diamond cubic silicon, Au interstitial (Au_i), spin magnetic moments of 1 and 0 μB in charge states 0 and -1, respectively, metastable in charge state -1 by DD-r2SCAN (remark: one charge is never the lowest (negative U); such values missed their lab check) → relaxation energy (charge 0, from the geometry of charge -1) 0.01 eV, Huang Rhys factor (charge 0, from the geometry of charge -1) 0.23, effective phonon energy (charge 0, along the 0/-1 configuration coordinate) 34 meV, relaxation energy (charge -1, from the geometry of charge 0) 0.01 eV, Huang Rhys factor (charge -1, from the geometry of charge 0) 0.23, effective phonon energy (charge -1, along the 0/-1 configuration coordinate) 33 meV
substrate-free Hf0.5Zr0.5O2 film 8 cation layers thick, cut parallel to the (-101) plane of the monoclinic P21/c crystal, alternating Hf/Zr layers, coverage of 3 H2O per 35 Å² surface cell on each side by r2SCAN+rVV10 (remark: not checked against measurements) → mean bond length in cation layer 1 (counted from the surface, mean of both faces) 2.132 Å, mean bond length in cation layer 2 (counted from the surface, mean of both faces) 2.126 Å, mean bond length in cation layer 3 (counted from the surface, mean of both faces) 2.130 Å, mean bond length in cation layer 4 (counted from the surface, mean of both faces) 2.131 Å
TiF4 adsorbed on fluorinated monoclinic HfO2(-111), with 18.3 F per nm², coverage 0.76 per nm², intact by r2SCAN+rVV10 (remark: not checked against measurements; the surface is metastable, as it has a lower form; a bond of the surface opens) → adsorption energy (negative if bound) -1.03 eV
reaction 2 NH* → NH2* + N* on N/Ti-terminated TiN(100) by RPBE//rev-vdW-DF2 (remark: not checked against measurements) → reaction energy (each species adsorbed separately) 0.64 eV
bare (0001) face of ruthenium, reaction CoCp(CO)2 → C7H4CoO2* + H* (by C-H scission; CoCp(CO)2 = dicarbonyl(cyclopentadienyl)cobalt), surface cell area 1.01 nm², p = 10 Pa by transition-state theory on r2SCAN+rVV10 (remark: this method missed its lab check on sticking probabilities; a lower path may exist; assumes that the H is carried off; with estimated vibrations) → log10 of the net rate per site in s⁻¹, ignoring competing reactions (150 °C) 4.3, log10 of the net rate per site in s⁻¹, ignoring competing reactions (250 °C) 4.2, log10 of the net rate per site in s⁻¹, ignoring competing reactions (350 °C) 4.2, log10 of the net rate per site in s⁻¹, ignoring competing reactions (450 °C) 4.2
H interstitial defect in amorphous In2O3, model 7 (180 atoms/cell) by HISS (remark: a learned potential made the glass; not checked against measurements; corrected for the glass's own relaxation) → transition level below conduction band (+1/-1, between each charge's most stable site, counting only the hydride at -1) -0.96 eV, transition level below conduction band (+1/-1, between each charge's most stable site) -0.65 eV
NH2/NH-terminated amorphous Si3N4 (4.3 NH2/nm², 4.3 NH/nm²), (cyclopentadienyl)trimethoxohafnium adsorbed on a full inhibitor layer of acetic acid (bound by AcOH + NH2* → C2H3O2* + NH3; 4.3 per nm²), less one molecule per cell,, surface cell area 1.16 nm², p = 10 Pa by transition-state theory on optB88-vdW//r2SCAN+rVV10 (remark: not checked against measurements; one patch of a glass that a learned potential made; the slab has a lower form; with estimated vibrations) → log10 of the equilibrium fractional coverage by the intact molecule, ignoring reactions (250 °C) -3.4
bare (110) face of molybdenum, reaction SiMe3(NHSiMe3) → C6H18NSi2* + H* (by C-H scission; SiMe3(NHSiMe3) = hexamethyldisilazane), surface cell area 1.12 nm² by optB88-vdW//r2SCAN+rVV10 (remark: not checked against measurements) → reaction energy (from the separated reactants to the adsorbed products, with the surface annealed) -1.89 eV
MgCl2(10-14), reaction Mg* + 2 Cl* + NH3(g) → Mg vacancy + MgCl(NH2)(g) + HCl(g) at a top Mg atom (originally bonded to 5 Cl), 1.56 nm² cell by r2SCAN+rVV10 (remark: this method missed its lab check on which materials etch) → overall reaction energy per atom removed 4.90 eV
an isolated pair of neutral Mn and Mo atoms, lowest electronic state found, spin-unrestricted by scalar-relativistic MP2 (remark: unlike r2SCAN's) → net number of unpaired spins (0.5 Å apart) 3
one H2O molecule on free-standing monolayer h-BN with a ten-atom hole (two fused rings) whose 8 rim atoms each carry one H, the relaxed defect's two sides differ, and one is called the upper by rev-vdW-DF2 on r2SCAN+rVV10 geometries (remark: r2SCAN+rVV10 missed its lab check on the few such cases measured; bonds of the sheet break open; the molecule pulls one of the sheet's atoms from its place; H2 comes free of the sheet; one such state, which may not be the lowest) → energy relative to the free gas (dissociated) -0.93 eV
lithium monoboride [P6_3/mmc] by r²SCAN (remark: not checked against measurements; the lattice has imaginary phonons at 295 K in one or more functionals) → share of the projected density of states at the Fermi level (Li s orbitals) 6 %, share of the projected density of states at the Fermi level (Li p orbitals) 4 %, share of the projected density of states at the Fermi level (B p orbitals) 90 %
the gas-phase reaction [Al(NCO)3]2 → 2 Al(NCO)3 by a collision-limit estimate on ωB97M-V//PBE0-D3(BJ) (remark: not checked against measurements) → log10 of an upper bound on the high-pressure rate constant in s⁻¹ (200 °C) -1.2, log10 of an upper bound on the high-pressure rate constant in s⁻¹ (300 °C) 2.4, log10 of an upper bound on the high-pressure rate constant in s⁻¹ (400 °C) 5.0
zircon-type hafnium silicate, N–P defect pair (NO–PSi), charge -2, Cs symmetry, local vibrational mode: the 2nd highest of 3, in a phonon gap by HSE06 at r2SCAN's lattice (remark: its lab check passed, but had no case like this) → harmonic wavenumber 800 cm-1
the gas-phase reaction B(SiH3)3 → B(SiH3)2 + SiH3 by ωB97M-V//PBE0-D3(BJ) (remark: not checked against measurements) → bond dissociation enthalpy at 298 K 343.9 kJ/mol, Gibbs energy of reaction at 298 K and 1 bar 298 kJ/mol, Gibbs energy of reaction at 500 K and 1 bar 266 kJ/mol, Gibbs energy of reaction at 700 K and 1 bar 235 kJ/mol
a-InGaZnO4 cooled at a rate of 3 × 10¹² K/s, O atom (bonded to 1 In, 1 Ga and 2 Zn at 1.82 to 2.38 Å), pristine structure from quench run 3 by LAK on r2SCAN geometries (remark: such values missed their lab check; a learned potential made the glass) → quadrupole coupling C_Q of ¹⁷O -3.24 MHz
[Co(NH3)3(H2O)3]³⁺ in aqueous solution, oct., spin mult. 1 by ωB97M-V/SMD//B3LYP-D4 with 12 explicit outer waters (remark: a species may have a lower form) → total intrinsic atomic orbital charge on the outer waters 0.64 e
wurtzite AlN with Li on 12.5% of the cation sites and Si on 25% of the cation sites, stress-free, one quasi-random Al30Si12Li6N48 cell, single domain by r2SCAN+rVV10 (remark: this method missed its lab check) → piezoelectric constant d33 5.3 pm/V, piezoelectric constant d31 -2.1 pm/V, piezoelectric constant d15 -2.3 pm/V, piezoelectric constant d33,f of a clamped film (along c) 4.15 pm/V
single Cu atom adsorbed on Rh(111) at a biaxial strain of −1.5% by transition-state theory on PBEsol (remark: not checked against measurements; only a scale, as the barrier is under 3 kT) → rate per path of hopping in the easiest direction (250 °C) 1.5e+11 s⁻¹, rate per path of hopping in the easiest direction (400 °C) 2.7e+11 s⁻¹
scandium trialuminide [Pm-3m], Nb substituting for Al at the (111) antiphase boundary, with a 1/2[1-10] translation across the fault, measured from the value at its bulk site by r2SCAN (VASP) (remark: not checked against measurements) → site energy (1.1 Å from the fault's middle, beside 8 Al and 4 Sc) -0.164 eV, site energy (1.1 Å from the fault's middle, beside 9 Al and 3 Sc) -1.470 eV, site energy (3.5 Å from the fault's middle, beside 4 Sc and 8 Al) 0.122 eV, site energy (10.6 Å from the fault's middle, beside 4 Sc and 8 Al) 0.012 eV
dried amorphous SiO2 substrate with exposed, strained silicon sites and 1.4 × 10¹⁴ free OH groups per cm², I atom (in HI2Si; bonded to Si; one of 2 alike) of reacted SiH2I2 (split into HI2Si (on O) and H (on Si)), coverage = 0.69/nm2 by PBEsol ΔSCF on r2SCAN+rVV10 geometries (remark: not checked against measurements; one small patch, and a learned potential made the glass; the surface is metastable, as it has a lower form; other products may be lower) → core-level I 3d5/2 binding-energy shift (relative to I bonded to Si in gaseous SiH2I2) -0.71 eV
Si40C44H60 model of a-SiC:H at 42 at% H, reaction Si-Si + HCl → Si-Cl + H-Si of one molecule with one Si-Si bond, at one 2.4 Å bond picked as typical, with the attacked Si bonded to 1 H, 1 C and 2 Si, and the leaving Si to 3 C and 1 Si at angles of 89°, 111° and 119° to the bond, in the product by r2SCAN+rVV10 (remark: the glass is a bond-switching model) → distance from the attacked Si to the leaving Si 3.46 Å, distance from the attacked Si to the molecule's Cl 2.09 Å, distance from the molecule's Cl to the transferred H 2.60 Å, distance from the leaving Si to the transferred H 1.50 Å
amorphous AlF3, ligand transfer F* + HCl → Cl* + HF, which hands Cl to a top Al atom (originally bonded to 5 F), 1.39 nm² cell by r2SCAN+rVV10 (remark: one site of one small amorphous model) → zero-point correction to the activation barrier (from the adsorbed state) -0.06 eV, zero-point correction to the transition-state energy (relative to the separated reactants) 0.01 eV, zero-point correction to the adsorption energy before reaction 0.07 eV, zero-point correction to the reaction energy (from the separated reactants to the separated products) 0.04 eV
4H-SiC [P63mc], As on Si's site next to a vacancy of Si, 4H polytype, charge -2, spin 1/2, on the quasi-cubic site of Si and the quasi-cubic site of Si, about C1 symmetry, nucleus: Si with 4 C at 1.83 to 1.91 Å, 1.83 Å from the atom with the most spin by r2SCAN on HSE06 geometries (remark: the isotropic part lacks core polarization) → isotropic ²⁹Si hyperfine coupling a 30.4 MHz, axial ²⁹Si hyperfine coupling b (A∥ = a + 2b) 0.59 MHz